DFT results

Pb4Br5Cl3 (space group Pm) by r2SCAN+rVV10 → density 6.62 g cm⁻³, E_hull (compound itself excluded from the hull) 3 meV per atom, atomisation energy per atom 3.20 eV/atom
MgNi3B2 (space group P6/mmm), no spin by r²SCAN → ΔH_f -0.31 eV/atom